{"formula": "Ga₂AlBSb₄", "sg": "Pm", "xc": "DFT-PBE", "crystal density [g/cm3]": 5.133, "mean distance to the closest neighbouring atom [Å]": 2.500, "unit cell dimension a [Å]": 6.979, "cell length b [Å]": 4.198, "cell parameter along the c axis [Å]": 7.336, "β angle of the conventional unit cell [°]": 90.05}
{"formula": "CoCu", "sg": "Cmmm", "xc": "SevenNet-l3i5 (machine-learned potential)", "bulk elastic modulus [GPa]": 203}
{"formula": "Li₂LaAl", "sg": "Fm3̄m", "xc": "DFT (r2SCAN)", "remark": "doubtful", "average vF [10⁵ m/s]": 3.743}
{"formula": "Sc₂AlN₃", "sg": "P3̄m1", "case": "uniaxial strain ∥ [0001]: +1.2%", "xc": "SevenNet-0 (machine-learned potential)", "E(ε) − E(0) [meV per atom]": 1.633, "longitudinal stress in uniaxial tension (+) or compression (−) [GPa]": 4.205}
{"formula": "trigonal selenium", "case": "-1% isotropic strain within the (112̄0) plane", "xc": "PBE+D3(BJ)", "remark": "doubtful", "average high-frequency dielectric constant": 21.74, "experiment": "unstrained Se (P3121): electronic permittivity = 8 (in the basal plane, 298 K, crystalline)"}
{"formula": "FeCoPd", "sg": "Imm2", "xc": "revTPSS", "net magnetization [μB per atom]": 1.63}
{"formula": "SnGeSi₁₂", "sg": "R3m", "case": "+1.5% isotropic strain within the (0001) plane", "xc": "DFT-PBEsol", "perpendicular strain ε⊥ along the (0001) normal [%]": -0.693}
{"formula": "Ga₂Al₂PN₃", "sg": "Pmm2", "xc": "DFT-PBE", "crystal density [g/cm3]": 4.193, "mean distance to the closest neighbouring atom [Å]": 1.990, "unit cell dimension a [Å]": 3.329, "cell length b [Å]": 6.823, "cell parameter along the c axis [Å]": 4.645}
{"formula": "Na₅LiSe₆", "sg": "P6̄2m", "case": "at p = 1.5 GPa", "xc": "DFT (LDA)", "computed band-gap energy [eV]": 0.00}
{"formula": "SnSi₅C₆", "sg": "P3m1", "xc": "GFN1-xTB (tight binding)", "remark": "without LO-TO splitting", "maximum zone-center phonon frequency (no LO-TO splitting) [1/cm]": 880}
{"formula": "PdCu2", "sg": "P-3m1", "xc": "PW91", "density of electronic states g(E) within roughly 0.2 eV on either side of the Fermi level [states/eV per atom]": 0.408, "average vF [10⁵ m/s]": 7.247}
{"formula": "vanadyl molybdate", "case": "2D slab, in-plane uniaxial ε = +1%, ⊥ shortest lattice translation", "xc": "DFT-PBEsol", "mean distance to the closest neighbouring atom [Å]": 1.714, "vertical height h between the lowest and highest atoms [Å]": 6.249, "shortest Mo–neighbor distance in the first coordination shell [Å]": 1.774, "largest Mo–ligand distance in the first coordination shell [Å]": 1.775, "in-plane lateral strain [%]": -0.312}